Calculated properties

Task: estimate the derived from HSE06, and from the study of self-trapping (r²SCAN+rVV10, with the carrier's self-interaction removed), with any spin-orbit correction result for ZnHf(BO3)2 (R-3).
Answer: calculated conduction band minimum relative to the small hole polaron level, with any spin-orbit correction to E_g 4.96 eV